First-principles data

Task: estimate the DFT-PBEsol result for Ge₂HfSnO₆ (P4/mmm, No. 123) (remark: doubtful).
Answer: CBM effective mass 0.28 mₑ

Q: What does vdW-DF-cx give for a freestanding sheet of ordered BaSn₀.₅Ge₀.₅Se₂?
A: The CBM effective mass is 0.27 mₑ.

Q: What does PBE+D3 give for SrPbAsBr (Pmm2, No. 25) (remark: doubtful: the gap is so narrow that the bands may be inverted)?
A: The CBM effective mass is 0.72 mₑ.

Q: What does DFT-PBE give for ordered HfSn₀.₅Ge₀.₅O₄ (Immm, No. 71) ((001) plane strained biaxially by -1.6%)?
A: The CBM effective mass is 0.35 mₑ.

Q: What does WC give for In3AlP4 (P-43m) (-1.2% biaxial strain in the (001) plane)?
A: The CBM effective mass is 0.11 mₑ.

Q: What does DFT-PBEsol give for ordered Cd₀.₂₅Zn₀.₇₅S (P3m1, No. 156) (-1.2% uniaxial strain parallel to [1-100])?
A: The CBM effective mass is 0.16 mₑ.

Q: What does DFT-r2SCAN give for the copper indium scandium oxide Cu₄In₃ScO₈ (P2/m, No. 10)?
A: The CBM effective mass is 0.54 mₑ.

Task: estimate the r2SCAN+rVV10 result for a sheet of Ge2SeTe (+3% biaxial strain in its plane).
Answer: CBM effective mass 0.23 mₑ

Q: What does DFT-PBEsol give for the indium aluminum oxide InAlO₃ (R32, No. 155)?
A: The CBM effective mass is 0.26 mₑ.

Task: estimate the DFT-PBEsol result for ordered ZnSe₀.₄Te₀.₆ (Cm, No. 8).
Answer: CBM effective mass 0.08 mₑ

Q: What does DFT-r2SCAN give for YScInN3 (Imm2)?
A: The CBM effective mass is 0.42 mₑ.

Task: estimate the DFT-PBE result for LaScO3 (P3m1).
Answer: CBM effective mass 0.98 mₑ